First-principles data

amorphous InGaZnO4 (cooled at 270 K/ps), O atom (bonded to 1 In and 2 Ga; 3.39 Å from the defect) at interstitial H (charge -1; as a hydroxyl; nearest metals Zn at 2.1 Å, Ga at 2.3 Å, Ga at 2.5 Å, In at 2.9 Å and In at 3.2 Å) by HSE06 on r2SCAN geometries (remark: such values missed their lab check; a learned potential made the glass; metals trap two of the electrons, and in HSE06 such forms are almost never as stable as charge +1; includes a lasting rearrangement of the glass) -> ¹⁷O quadrupole coupling C_Q (eQV_zz/h) 6.66 MHz